Computed values

## Rh3Mg3Ge in R-3m
r2SCAN+D3(BJ)-ATM results
N(E) within ~0.4 eV of E_F: 0.203 states/eV per atom

## CrIr2Rh in I-4m2, (100) surface, 3.8 Å film
PBEsol results
remark: doubtful: this method may have relaxed the cell to another structure than the given one
highest spin magnetic moment among all atomic sites: 2.103 μ_B

## Ca3Mg3In2Ga, (10-10) film, about 14 Å thick (on the ordered crystal's own axes), with Ba for the outermost Ca
PBEsol results
remark: doubtful
N(E) within ~0.2 eV of E_F: 0.641 states/eV per atom

## Au3Cu in Pm-3m, Hg substituting for Au, 16.7% Hg
WC results
N(E) within ~0.4 eV of E_F: 0.298 states/eV per atom